Simulation summary

Q: What does DFT-PBEsol give for Al3 As1 N1 P1 (space group P3m1, #156)?
A: The enthalpy of formation is -0.50 eV per atom.